[DD-r²SCANH] monoclinic GaScN2 (Cm, no. 8): calculated smallest direct gap = 3.384 eV